DFT results

When the reaction MoCp(CO)2(NO)* + O* → MoCp(CO)(NO)* + CO2* on Mo(110) precovered with 11.4 O per nm² (1.75 nm² cell) is calculated with r²SCAN+rVV10//rev-vdW-DF2 (remark: the same calculation in rev-vdW-DF2 missed its lab check on clean surfaces' barriers; the layer has a lower arrangement that the search missed; the layer rearranges into a higher form than its reference, and a lower one may exist; the clean surface's cell may differ in width; the clean surface's value is doubtful), the ΔEa,app (covered − clean), with gas-phase reference states is 3.92 eV. We ran optB88-vdW//rev-vdW-DF2 on the elementary step Ru(C6H6)(chd)(ads) → Ru(cyclo[CCHCHCHCHCH])(chd)(ads) + H(ads) on CO-precovered Ru(10-15) (5.9 CO per nm²) (1.69 nm² cell, chd: 1,3-cyclohexadiene) (remark: the same calculation in rev-vdW-DF2 missed its lab check on clean surfaces' barriers) and found that its ΔEa,app (covered − clean), with gas-phase reference states is 0.31 eV.